Computed values

With r2SCAN+rVV10, we obtain for Y4AsTe2S in P2/m a states at the Fermi level per eV per atom of its element (Y 4d) of 0.61, a states at the Fermi level per eV per atom of its element (As 4s) of 0.006, a states at the Fermi level per eV per atom of its element (As 4p) of 0.062, a states at the Fermi level per eV per atom of its element (Te 5s) of 0.005, a states at the Fermi level per eV per atom of its element (Te 5p) of 0.082 and a states at the Fermi level per eV per atom of its element (S 3p) of 0.042.